We ran mBEEF on Ca2SiTe3Se (Amm2) (remark: doubtful: the cell and its end members may not have kept one structure) and found that its excess enthalpy over a mechanical mixture of Cmmm Ca2SiSe4 and Cmmm Ca2SiTe4 is 37.18 meV/atom.